Computed values

Compound	Case	Theory	Remark	Spin-up minus spin-down electron count in the atom's Voronoi cell [electrons]	Atomic p spin population ρp (PAW sphere) [electrons]
beta-Ga2O3	substitutional F on the O site adjacent to a vacancy on the Ga sublattice (F_O–V_Ga), charge +1, spin 3/2, on the Ga site with 4 O at a mean 1.84 Å and the O site with 3 Ga at a mean 1.91 Å, about Cs symmetry, nucleus: F with 2 Ga at 1.96 Å, part of the defect, 3.06 Å from the atom with the most spin	hybrid DFT (HSE06)	the ground state is unsure	0.003	0.003